First-principles data

triclinic Mn3Co (P-1, no. 2); r²SCAN; second-order elastic constant C24 -12.7 GPa; second-order elastic constant C25 -0.8 GPa; second-order elastic constant C26 -35.7 GPa; second-order elastic constant C34 -3.9 GPa; second-order elastic constant C35 2.5 GPa; second-order elastic constant C36 32.3 GPa
monoclinic Ba3Ca2Ge2N6 (C2/c, no. 15); r²SCAN; second-order elastic constant C46 -4.4 GPa
Cu2Au6In (C2/m); r²SCAN; second-order elastic constant C46 2.5 GPa
Sr2CoB10 (Pbam); r²SCAN; second-order elastic constant C44 122 GPa; second-order elastic constant C55 124 GPa; second-order elastic constant C66 186 GPa
monoclinic CrNbSe5 (P21/m, no. 11); r2SCAN+rVV10; second-order elastic constant C44 23.0 GPa; second-order elastic constant C55 16.9 GPa; second-order elastic constant C66 26.8 GPa; second-order elastic constant C15 -9.9 GPa; second-order elastic constant C25 -0.5 GPa; second-order elastic constant C35 -6.8 GPa
PtCu4Au3 (I4/mmm); r²SCAN; second-order elastic constant C11 234 GPa; second-order elastic constant C12 142 GPa; second-order elastic constant C13 153 GPa; second-order elastic constant C33 189 GPa; second-order elastic constant C44 73.6 GPa; second-order elastic constant C66 62.3 GPa
monoclinic La2OS2 (P21/c, no. 14); r²SCAN; second-order elastic constant C11 123 GPa; second-order elastic constant C12 63.8 GPa; second-order elastic constant C13 43.9 GPa; second-order elastic constant C22 123 GPa; second-order elastic constant C23 63.5 GPa; second-order elastic constant C33 141 GPa
tetragonal Ni3RuGa4 (P4/mmm, no. 123); r²SCAN; second-order elastic constant C11 237 GPa; second-order elastic constant C12 169 GPa; second-order elastic constant C13 145 GPa; second-order elastic constant C33 290 GPa; second-order elastic constant C44 90.2 GPa; second-order elastic constant C66 103 GPa
monoclinic Sr2SmSbO6 (P21/c, no. 14); r²SCAN; second-order elastic constant C11 223 GPa; second-order elastic constant C12 117 GPa; second-order elastic constant C13 83.3 GPa; second-order elastic constant C22 230 GPa; second-order elastic constant C23 76.8 GPa; second-order elastic constant C33 259 GPa
Cu6FeSnS8 (F-43m); r²SCAN; second-order elastic constant C11 102 GPa; second-order elastic constant C12 73.0 GPa; second-order elastic constant C44 33.6 GPa
monoclinic BaGaSn2 (P21/m, no. 11); r²SCAN; second-order elastic constant C11 51.3 GPa; second-order elastic constant C12 40.5 GPa; second-order elastic constant C13 19.9 GPa; second-order elastic constant C22 60.4 GPa; second-order elastic constant C23 36.1 GPa; second-order elastic constant C33 76.9 GPa
tetragonal Sc3RuPt2 (P4/mmm, no. 123); r²SCAN; second-order elastic constant C11 242 GPa; second-order elastic constant C12 126 GPa; second-order elastic constant C13 101 GPa; second-order elastic constant C33 256 GPa; second-order elastic constant C44 60.1 GPa; second-order elastic constant C66 68.2 GPa
orthorhombic AsF3 (Pna21, no. 33); r2SCAN+rVV10; second-order elastic constant C44 3.3 GPa; second-order elastic constant C55 7.2 GPa; second-order elastic constant C66 10.4 GPa
monoclinic InSiSe3 (C2/m, no. 12); r2SCAN+rVV10; second-order elastic constant C46 2.8 GPa
orthorhombic TaPtS5 (Cmcm, no. 63); r2SCAN+rVV10; second-order elastic constant C11 176 GPa; second-order elastic constant C12 13.7 GPa; second-order elastic constant C13 43.4 GPa; second-order elastic constant C22 38.1 GPa; second-order elastic constant C23 16.9 GPa; second-order elastic constant C33 214 GPa
monoclinic Zn2Si2As3P (C2, no. 5); r²SCAN; second-order elastic constant C11 149 GPa; second-order elastic constant C12 57.5 GPa; second-order elastic constant C13 37.8 GPa; second-order elastic constant C22 129 GPa; second-order elastic constant C23 55.8 GPa; second-order elastic constant C33 149 GPa
cubic Ba2CaCrO6 (Fm-3m, no. 225); r²SCAN; second-order elastic constant C11 226 GPa; second-order elastic constant C12 75.1 GPa; second-order elastic constant C44 58.0 GPa
BaTiF5 (C2/c); r2SCAN+U; second-order elastic constant C11 98.4 GPa; second-order elastic constant C12 21.9 GPa; second-order elastic constant C13 41.8 GPa; second-order elastic constant C22 83.1 GPa; second-order elastic constant C23 40.8 GPa; second-order elastic constant C33 82.0 GPa
tetragonal NiPd4In5 (P4/mmm, no. 123); r²SCAN; second-order elastic constant C11 158 GPa; second-order elastic constant C12 120 GPa; second-order elastic constant C13 125 GPa; second-order elastic constant C33 157 GPa; second-order elastic constant C44 59.5 GPa; second-order elastic constant C66 57.5 GPa
cubic Tb4FeGa6Ge6 (Im-3m, no. 229); r²SCAN; second-order elastic constant C11 126 GPa; second-order elastic constant C12 61.1 GPa; second-order elastic constant C44 45.6 GPa
monoclinic Bi2Te3 (C2/m, no. 12); r2SCAN+rVV10 (remark: elastically unstable); second-order elastic constant C46 15.9 GPa
monoclinic V2WO8 (Cm, no. 8); r²SCAN; second-order elastic constant C11 297 GPa; second-order elastic constant C12 120 GPa; second-order elastic constant C13 65.9 GPa; second-order elastic constant C22 291 GPa; second-order elastic constant C23 60.8 GPa; second-order elastic constant C33 63.7 GPa
Ca2Ge3O8 (C2/m); r²SCAN; second-order elastic constant C44 81.1 GPa; second-order elastic constant C55 85.7 GPa; second-order elastic constant C66 31.8 GPa; second-order elastic constant C15 4.2 GPa; second-order elastic constant C25 -0.6 GPa; second-order elastic constant C35 -29.7 GPa
monoclinic Zr(AsO4)F (C2/m, no. 12); r²SCAN; second-order elastic constant C44 27.4 GPa; second-order elastic constant C55 67.0 GPa; second-order elastic constant C66 39.5 GPa; second-order elastic constant C15 35.5 GPa; second-order elastic constant C25 3.4 GPa; second-order elastic constant C35 29.6 GPa